1. ordered In₀.₇₅Ga₀.₂₅Sb (P4̄3m, no. 215): PBEsol+D3 (remark: doubtful: it includes the strain energy of another functional's geometry) energy relative to the composition-weighted average of GaSb and InSb in their F4̄3m forms 9.097 meV per atom